Simulation summary

Crystal  Space group  Theory  Result  experimental value
SiGe  #187  PBEsol  arithmetic mean of the Voigt and Reuss shear moduli 52.44 GPa; isotropic Young's modulus in the Voigt–Reuss–Hill (VRH) scheme 129.5 GPa; C11 156.2 GPa; C12 55.67 GPa; C13 32.64 GPa  -
VSiC2  #156  PET-OMat-S (machine-learned potential)  arithmetic mean of the Voigt and Reuss shear moduli 85.40 GPa; isotropic Young's modulus in the Voigt–Reuss–Hill (VRH) scheme 223.6 GPa; C11 340.8 GPa; C12 115.5 GPa; C13 121.8 GPa; C33 358.7 GPa  -
WMoS2Te2  P-6m2  r2SCAN+rVV10  arithmetic mean of the Voigt and Reuss shear moduli 33.84 GPa; isotropic Young's modulus in the Voigt–Reuss–Hill (VRH) scheme 82.78 GPa; C11 176.3 GPa; C12 55.49 GPa; C13 10.77 GPa; C33 47.62 GPa  -
VWO5  #51  PET-OMat-S (machine-learned potential)  arithmetic mean of the Voigt and Reuss shear moduli 105.6 GPa; isotropic Young's modulus in the Voigt–Reuss–Hill (VRH) scheme 272.3 GPa; Poisson's ratio (Voigt–Reuss–Hill average) 0.290; polycrystalline longitudinal sound velocity 7.482 km s⁻¹; aggregate shear-wave velocity V_S 4.071 km s⁻¹; Debye temperature Θ_D from the average sound velocity 595.2 K  -
SnGe9Si6  #156  PET-MAD-S 1.6 (machine-learned potential)  arithmetic mean of the Voigt and Reuss shear moduli 42.09 GPa; isotropic Young's modulus in the Voigt–Reuss–Hill (VRH) scheme 105.5 GPa; C11 130.9 GPa; C12 46.09 GPa; C13 33.66 GPa; C33 152.3 GPa  -
h-BN-type magnesium oxide  -  TPSS  arithmetic mean of the Voigt and Reuss shear moduli 61.41 GPa; isotropic Young's modulus in the Voigt–Reuss–Hill (VRH) scheme 159.2 GPa; energy difference ΔE vs. the rock salt (B1) structure 74.56 meV/atom  MgO (Fm-3m): shear modulus 131 GPa, Young's modulus 310 GPa (ceramic, typical value)
WMo3C4  #25  SevenNet-0 (machine-learned potential)  arithmetic mean of the Voigt and Reuss shear moduli 136.8 GPa; isotropic Young's modulus in the Voigt–Reuss–Hill (VRH) scheme 364.4 GPa; Poisson's ratio (Voigt–Reuss–Hill average) 0.332; polycrystalline longitudinal sound velocity 7.283 km s⁻¹; aggregate shear-wave velocity V_S 3.654 km s⁻¹; Debye temperature Θ_D from the average sound velocity 556.7 K  -
Mg3PAs  #67  PET-MAD-S 1.6 (machine-learned potential)  arithmetic mean of the Voigt and Reuss shear moduli 41.69 GPa; isotropic Young's modulus in the Voigt–Reuss–Hill (VRH) scheme 100.7 GPa  -
CuMn4AlSe8  F-43m  PET-OMat-S (machine-learned potential)  arithmetic mean of the Voigt and Reuss shear moduli 21.20 GPa; isotropic Young's modulus in the Voigt–Reuss–Hill (VRH) scheme 57.41 GPa; C11 81.34 GPa; C12 57.61 GPa; C44 31.25 GPa  -
antifluorite rubidium telluride  #225  PBEsol  arithmetic mean of the Voigt and Reuss shear moduli 5.68 GPa; isotropic Young's modulus in the Voigt–Reuss–Hill (VRH) scheme 14.85 GPa; C11 21.12 GPa; C12 8.62 GPa; C44 5.33 GPa  -
CdI2-type MgBr2  P-3m1  r2SCAN+D3(BJ)  arithmetic mean of the Voigt and Reuss shear moduli 13.03 GPa; isotropic Young's modulus in the Voigt–Reuss–Hill (VRH) scheme 32.49 GPa; C11 65.30 GPa; C12 17.72 GPa; C13 7.12 GPa  -
ZrSnSe4  #74  MACE-MPA-0 (machine-learned potential)  arithmetic mean of the Voigt and Reuss shear moduli 14.20 GPa; isotropic Young's modulus in the Voigt–Reuss–Hill (VRH) scheme 35.92 GPa  -
TaSi5C2Ge4  #6  PET-MAD-S 1.6 (machine-learned potential)  arithmetic mean of the Voigt and Reuss shear moduli 57.68 GPa; isotropic Young's modulus in the Voigt–Reuss–Hill (VRH) scheme 145.4 GPa  -
Zn3NCl3  Pm-3m  PET-OMat-S (machine-learned potential)  arithmetic mean of the Voigt and Reuss shear moduli 43.67 GPa; isotropic Young's modulus in the Voigt–Reuss–Hill (VRH) scheme 107.9 GPa; C11 121.6 GPa; C12 41.28 GPa; C44 46.18 GPa  -
SmAuSi  #129  MACE-MPA-0 (machine-learned potential)  arithmetic mean of the Voigt and Reuss shear moduli 41.47 GPa; isotropic Young's modulus in the Voigt–Reuss–Hill (VRH) scheme 106.9 GPa; C11 130.4 GPa; C12 48.12 GPa; C13 64.44 GPa; C33 148.1 GPa  -
L12 Cu3Au  -  PET-OMat-S (machine-learned potential)  arithmetic mean of the Voigt and Reuss shear moduli 41.56 GPa; isotropic Young's modulus in the Voigt–Reuss–Hill (VRH) scheme 113.5 GPa; C11 173.1 GPa; C12 125.6 GPa; C44 60.42 GPa; Poisson's ratio (Voigt–Reuss–Hill average) 0.366  C11 190.7 GPa (fcc, single crystal, ordered), C12 138.3 GPa (fcc, single crystal, ordered), C44 66.3 GPa (single crystal); Cu3Au (fcc, Fm-3m): Young's modulus 114.74 GPa (polycrystal)